Within Boltzmann equation in PET-MAD, on a structure that the potential relaxed and DFT didn't, SrBi2O6 (space group P-31m, No. 162) (temperature: 300) is found to have an average lattice thermal conductivity at room temperature from the Boltzmann transport equation with a machine-learned potential of 6.03 W/mK, a lattice thermal conductivity (LTC) along the highest-LTC direction, MLFF-based BTE, 300 K of 7.18 W/mK, a smallest eigenvalue of κ_lat (ML potential, phonon BTE, T = 300 K) of 3.73 W/mK, a ratio of largest to smallest principal lattice thermal conductivity at room temperature from the phonon Boltzmann equation with a machine-learnt potential of 1.93, an isotopically pure mean κL at room temperature (MLIP, BTE) of 6.04 W/mK and a mean relative phonon linewidth at room temperature (BTE, machine-learning potential) of 1.2 %.
Sr3GeO (space group Pnma) (temperature: 300) was studied in Boltzmann equation in PET-MAD, on a structure that the potential relaxed and DFT didn't, where its average lattice thermal conductivity at room temperature from the Boltzmann transport equation with a machine-learned potential equals 2.38 W/mK, its lattice thermal conductivity (LTC) along the highest-LTC direction, MLFF-based BTE, 300 K equals 2.59 W/mK, its smallest eigenvalue of κ_lat (ML potential, phonon BTE, T = 300 K) equals 2.21 W/mK, its ratio of largest to smallest principal lattice thermal conductivity at room temperature from the phonon Boltzmann equation with a machine-learnt potential equals 1.17, its isotopically pure mean κL at room temperature (MLIP, BTE) equals 2.40 W/mK and its mean relative phonon linewidth at room temperature (BTE, machine-learning potential) equals 2.2 %.